r²SCAN+U gives orthorhombic NaMn2F6 (Fdd2) a density of 3.08 g/cm³ and an energy above competing phases of 109 meV/atom.